* β-Si3N4(0001) with 6.0 OH and 6.0 NH per nm², carrying the product of O-H* + MoO2Br2 → O-MoO2Br* + HBr, H2 adsorbed, surface cell area 1.50 nm²: r²SCAN+rVV10 (remark: the reference surface relaxed to a lower form; the slab has a lower form) min. d(H···H) between adsorbate and surface 2.29 Å, q_Bader of the adsorbed molecule 0.00 e